Ca2SbF in Cmce, (110) surface, ending in Sb over Ca
functional: r2SCAN+rVV10
outer atoms move out from slab middle (Sb): 0.06 Å

KSrNb2O6F in Immm, (001)-oriented surface, outermost layer K, subsurface 2 O
functional: DFT (r2SCAN)
outer atoms move out from slab middle (K): -0.38 Å

HgCdSe2 in Cm, (010)-oriented surface, outermost layer HgCdSe2, subsurface HgCdSe2
functional: r2SCAN+rVV10
outer atoms move out from slab middle (Hg): -0.58 Å
outer atoms move out from slab middle (Cd): -0.55 Å
outer atoms move out from slab middle (Se): 0.22 Å

ErAuAl in Pnma, (100)-oriented surface, outermost layer Er, subsurface Al
functional: DFT (r2SCAN)
outer atoms move out from slab middle (Er): -0.31 Å

KNaPrNbO5 in P4/nmm, (101) surface, ending in Na over 2 O
functional: DFT (r2SCAN)
outer atoms move out from slab middle (Na): -0.20 Å

PdTe2O5 in C2/c, (11-2) surface, ending in O over O and O
functional: r2SCAN+rVV10
outer atoms move out from slab middle (O): -1.39 Å

BiAsO4 in I41/a, (001)-oriented surface, outermost layer 2 O, subsurface BiAs
functional: DFT (r2SCAN)
outer atoms move out from slab middle (O): -0.06 Å

Zr10Ga6N in P-31m, (10-11)-oriented surface, outermost layer Ga (out of ZrGa), subsurface Zr, Zr (out of ZrGa) and ZrGa
functional: DFT (r2SCAN)
outer atoms move out from slab middle (Ga): -0.77 Å

K2PbNi(NO2)6 in Fm-3, (110)-oriented surface, outermost layer O, subsurface 2 O, 2 N, O and 2 O
functional: r2SCAN+U
outer atoms move out from slab middle (O): -0.05 Å

SrRu2Zn2B in P4/mmm, (101)-oriented surface, outermost layer half a layer of RuB, subsurface Zn
functional: DFT (r2SCAN)
outer atoms move out from slab middle (Ru): -0.11 Å
outer atoms move out from slab middle (B): -0.03 Å

Pb5ZrTi4O15 in Cmm2, (010)-oriented surface, outermost layer half a layer of O, subsurface PbTiO, 2 O, PbTiO, 2 O and PbZrO
functional: DFT (r2SCAN)
outer atoms move out from slab middle (O): -0.20 Å

cubic GaAs, (100)-oriented surface, outermost layer half a layer of Ga, subsurface As
functional: DFT (r2SCAN)
outer atoms move out from slab middle (Ga): -1.14 Å

BiTa3O9 in P21/m, (10-2)-oriented surface, outermost layer 2 O, subsurface 2 O and O
functional: DFT (r2SCAN)
outer atoms move out from slab middle (O): -0.94 Å

monoclinic wolframite-type CuWO4, (110)-oriented surface, outermost layer O, subsurface O
functional: DFT (r2SCAN)
outer atoms move out from slab middle (O): -0.05 Å

Ti2Cu3 in P4/nmm, (101)-oriented surface, outermost layer half a layer of Cu, subsurface TiCu
functional: DFT (r2SCAN)
outer atoms move out from slab middle (Cu): -0.13 Å

CrGe in P213, (110)-oriented surface, outermost layer Ge, subsurface CrGe
functional: DFT (r2SCAN)
outer atoms move out from slab middle (Ge): 0.09 Å

Ni8Pd in I4/mmm, (100)-oriented surface, outermost layer 3 Ni, subsurface Ni2Pd
functional: DFT (r2SCAN)
outer atoms move out from slab middle (Ni): -0.13 Å

monoclinic Gd2O3 in C2/m, (100) surface, ending in half a plane of O over GdO
functional: DFT (r2SCAN)
outer atoms move out from slab middle (O): -0.38 Å

MgTiIrAl in F-43m, (100)-oriented surface, outermost layer half a layer of TiAl, subsurface MgIr
functional: DFT (r2SCAN)
outer atoms move out from slab middle (Ti): -0.39 Å
outer atoms move out from slab middle (Al): -0.37 Å

Ca6GaN5 in P63/mcm, (10-11) surface, ending in CaN over Ca
functional: DFT (r2SCAN)
outer atoms move out from slab middle (N): -0.36 Å
outer atoms move out from slab middle (Ca): 0.02 Å

YbAgO2 in R-3m, (01-15) surface, ending in half a plane of Ag over O
functional: DFT (r2SCAN)
outer atoms move out from slab middle (Ag): -0.87 Å

SrCrF6 in C2/m, (010) surface, ending in 2 F over SrCrF2
functional: r2SCAN+U
outer atoms move out from slab middle (F): 0.04 Å

NaP15 in P-1, (1-11) surface, ending in 3 P over 3 P and 3 P
functional: r2SCAN+rVV10
outer atoms move out from slab middle (P): 0.03 Å

Ag4TeSe5 in I4/m, (001) surface, ending in Ag4TeSe5 over Ag4TeSe5
functional: DFT (r2SCAN)
outer atoms move out from slab middle (Ag): -0.16 Å
outer atoms move out from slab middle (Te): 0.26 Å

Heusler MgNi2In in Fm-3m, (111)-oriented surface, outermost layer half a layer of Mg, subsurface Ni
functional: DFT (r2SCAN)
outer atoms move out from slab middle (Mg): -0.08 Å

Ge3F8 in P21/c, (10-2) surface, ending in GeF over F
functional: r2SCAN+rVV10
outer atoms move out from slab middle (F): -0.02 Å
outer atoms move out from slab middle (Ge): -0.05 Å

La5RuSn2 in Pbam, (010)-oriented surface, outermost layer La, subsurface Sn
functional: DFT (r2SCAN)
outer atoms move out from slab middle (La): -0.13 Å

TbNiAl2 in Cmcm, (001) surface, ending in Al over TbNi
functional: DFT (r2SCAN)
outer atoms move out from slab middle (Al): -0.12 Å

BaFeF4 in Cmc21, (010)-oriented surface, outermost layer F, subsurface F and Ba
functional: r2SCAN+U
outer atoms move out from slab middle (F): -0.06 Å

chalcopyrite ZnSiAs2 in I-42d, (110) surface, ending in ZnSiAs2 over ZnSiAs2
functional: DFT (r2SCAN)
outer atoms move out from slab middle (Si): -0.47 Å
outer atoms move out from slab middle (Zn): -0.42 Å

GaAlP2 in R3m, (11-20)-oriented surface, outermost layer GaAlP2, subsurface GaAlP2
functional: DFT (r2SCAN)
outer atoms move out from slab middle (Ga): -0.43 Å
outer atoms move out from slab middle (Al): -0.42 Å
outer atoms move out from slab middle (P): 0.18 Å

BaMn2P2 in I4/mmm, (101)-oriented surface, outermost layer half a layer of Ba, subsurface Mn
functional: DFT (r2SCAN)
outer atoms move out from slab middle (Ba): -0.41 Å